- ordered In0.25Al0.25Ga0.5As0.5Sb0.5 (Pm): DFT (LDA) enthalpy of mixing ΔH_mix from the Pm end members InGa3As2Sb2 and InAl3As2Sb2 2.819 meV per atom